Calculated properties

rev-vdW-DF2 predicts that HfH(cyclo[CCHCHCHCH])(NH) adsorbed on Hf/N-terminated HfN(100) has a nearest surface N distance from adsorbate Hf of 2.17 Å, a shortest Hf(adsorbate)–Hf(surface) bond length of 3.06 Å, a nearest surface Hf distance from adsorbate C of 2.31 Å, a nearest surface Hf distance from adsorbate H of 2.04 Å, a nearest surface Hf distance from adsorbate N of 2.16 Å and a max. Hf-C bond length (adsorbate) of 2.56 Å.